LaMnTiGe₂ (I4̄m2) / LDA / frequency of the lowest Γ-point optical mode (negative values denote imaginary frequencies): 106.1 1/cm
Ir₂AgCu₄ (R3m) / SevenNet-0 (machine-learned potential) / frequency of the lowest Γ-point optical mode (negative values denote imaginary frequencies): 28.81 1/cm
Pu₂Pt₂In (P4/mbm) / PBEsol (remark: not the ground state) / frequency of the lowest Γ-point optical mode (negative values denote imaginary frequencies): 53.90 1/cm
SnSiC2 (R3m), on the lattice of GeSiC2 / rev-vdW-DF2 / frequency of the lowest Γ-point optical mode (negative values denote imaginary frequencies): -56.95 1/cm
LuFeSi (P4/nmm) / PET-OMat-S (machine-learned potential) / frequency of the lowest Γ-point optical mode (negative values denote imaginary frequencies): 94.94 1/cm
MgCdZn₂Te₄ (Amm2) / PET-MAD-S 1.6 (machine-learned potential) / frequency of the lowest Γ-point optical mode (negative values denote imaginary frequencies): 37.95 1/cm
TiN₂O₆F₂ (P3̄m1) / SevenNet-0+D3(BJ) (machine-learned potential) / frequency of the lowest Γ-point optical mode (negative values denote imaginary frequencies): -139.4 1/cm
TiMoCo₈Al₂ (P3m1) / r2SCAN (remark: doubtful) / frequency of the lowest Γ-point optical mode (negative values denote imaginary frequencies): 55.80 1/cm
AgNCO (R3m) / r2SCAN / frequency of the lowest Γ-point optical mode (negative values denote imaginary frequencies): 57.10 1/cm / mean clamped-ion dielectric constant: 3.171 / directionally averaged long-wavelength refractive index: 1.781 / birefringence (n_e − n_o): 0.356
Au₂SnSb (P4/mmm) / optB88-vdW / frequency of the lowest Γ-point optical mode (negative values denote imaginary frequencies): 23.86 1/cm
Fe₄MnGa₅ (P4/mmm) / MACE-MPA-0 (machine-learned potential) / frequency of the lowest Γ-point optical mode (negative values denote imaginary frequencies): 70.61 1/cm
CsBiS₂ (R3m) / PBEsol / frequency of the lowest Γ-point optical mode (negative values denote imaginary frequencies): 43.58 1/cm / mean clamped-ion dielectric constant: 7.900 / directionally averaged long-wavelength refractive index: 2.811
tetragonal CHN (I4mm), at 1.5 GPa / vdW-DF-cx / frequency of the lowest Γ-point optical mode (negative values denote imaginary frequencies): 271.5 1/cm
wurtzite LiBr / LDA / frequency of the lowest Γ-point optical mode (negative values denote imaginary frequencies): 42.34 1/cm / mean clamped-ion dielectric constant: 2.953 / directionally averaged long-wavelength refractive index: 1.718 / birefringence (n_e − n_o): 0.013; vs observed: LiBr (Fm-3m): electronic permittivity = 3.22; LiBr (NaCl type, Fm-3m): refractive index = 1.784 (at 589 nm, 291 K)
Zr2MoGe2 (P4/mbm) / PBEsol / frequency of the lowest Γ-point optical mode (negative values denote imaginary frequencies): 77.10 1/cm
AlCo2Cu4 (P1) / MACE-MPA-0 (machine-learned potential) / frequency of the lowest Γ-point optical mode (negative values denote imaginary frequencies): 126.5 1/cm
MgHg₄Zn₃Se₈ (P3m1) / PET-MAD-S 1.6 (machine-learned potential) / frequency of the lowest Γ-point optical mode (negative values denote imaginary frequencies): 15.11 1/cm
C₃H₆Cl₆Si₃ (P1̄), at 2 GPa / PET-OMat-S+D3(BJ) (machine-learned potential) / frequency of the lowest Γ-point optical mode (negative values denote imaginary frequencies): 53.89 1/cm
CoIr₂Ge₄ (C2/m) / MACE-MPA-0 (machine-learned potential) / frequency of the lowest Γ-point optical mode (negative values denote imaginary frequencies): 76.28 1/cm
Mo2NiCo (P4/mmm) / PBEsol (remark: doubtful) / frequency of the lowest Γ-point optical mode (negative values denote imaginary frequencies): 147.6 1/cm
Y₆As₂P₃Te (C2/m) / PBEsol / frequency of the lowest Γ-point optical mode (negative values denote imaginary frequencies): 74.53 1/cm
Zr₃TaIn₂C₂ (P3m1) / HSE06 / frequency of the lowest Γ-point optical mode (negative values denote imaginary frequencies): 61.08 1/cm
γ-ZrH, (001) in-plane biaxial strain of +1.6% / r2SCAN / frequency of the lowest Γ-point optical mode (negative values denote imaginary frequencies): 149.4 1/cm
SrRh₂O₆ (P3̄1m) / PBEsol / frequency of the lowest Γ-point optical mode (negative values denote imaginary frequencies): 115.1 1/cm